Crystal & Case & Functional & Calculated largest energy gap near the Fermi level [eV] & Calculated E_LUMO − E_HOMO [eV] \\
\hline
macedonite (TiPbO3) & Hf(Pb) center, 1 in every 8 substituted & r2SCAN+rVV10 & 2.639 & 0.000 \\